Simulation summary

1. Si, Au_{Si}-Mn_{i}, charge +1, spin 3/2, about C3v symmetry, nucleus: Si with 4 Si at 2.34 to 2.42 Å and 1 Mn at 2.51 Å, 2.51 Å from the atom with the most spin, mean of 3 alike: HSE06 (remark: may be spin-contaminated; sensitive to the k-mesh; the isotropic part lacks core polarization) smallest-magnitude principal value of the ²⁹Si hyperfine tensor 0.50 MHz, intermediate-magnitude principal value of the ²⁹Si hyperfine tensor 0.64 MHz, largest-magnitude principal value of the ²⁹Si hyperfine tensor 5.94 MHz
2. zincblende Si0.5Ge0.5, Ag_{Si}, an ordered alloy, charge 0, spin 1/2, about Cs symmetry, nucleus: Si with 4 Ge at 2.40 to 2.42 Å, 2.4 Å from the atom with the most spin, mean of 2 alike: HSE06 (remark: not the lowest state that a search found; not HSE06's ground state; may be spin-contaminated; sensitive to the k-mesh; rough, as it's sensitive to the k-mesh; the isotropic part lacks core polarization) smallest-magnitude principal value of the ²⁹Si hyperfine tensor 12.8 MHz, intermediate-magnitude principal value of the ²⁹Si hyperfine tensor 13.5 MHz, largest-magnitude principal value of the ²⁹Si hyperfine tensor 20.2 MHz
3. 4H-SiC, Mg_{Si}-P_{C}, 4H polytype, charge +1, spin 1, on the quasi-cubic site of C and the quasi-cubic site of Si, about Cs symmetry, nucleus: Si with 4 C at 1.85 to 1.88 Å, 1.85 Å from the atom with the most spin, mean of 2 alike, the higher in isotropic coupling's size of 2 such: HSE06 (remark: the isotropic part lacks core polarization) smallest-magnitude principal value of the ²⁹Si hyperfine tensor 15.1 MHz, intermediate-magnitude principal value of the ²⁹Si hyperfine tensor 16.0 MHz, largest-magnitude principal value of the ²⁹Si hyperfine tensor 16.6 MHz
4. alpha-quartz SiO2 (P3221), Sn on Si's site next to Zr on Si's site, charge +1, spin 1/2, about C1 symmetry, nucleus: Si with 4 O at 1.59 to 1.63 Å, 3.71 Å from the atom with the most spin: HSE06 (remark: the isotropic part lacks core polarization) smallest-magnitude principal value of the ²⁹Si hyperfine tensor 0.80 MHz, intermediate-magnitude principal value of the ²⁹Si hyperfine tensor 1.72 MHz, largest-magnitude principal value of the ²⁹Si hyperfine tensor 1.94 MHz